Computed values

Q: What does r2SCAN give for interstitial Br in IrSi [Pnma] (another low site, Br takes a site of Si and pushes that atom out, Br next to 6 Ir and 2 Si, host Si displaced off the lattice sites, 0.14 Å from the nearest ideal Si site)?
A: The shortest Br-Ir interatomic distance is 2.57 Å and the shortest Br-Si interatomic distance is 2.87 Å.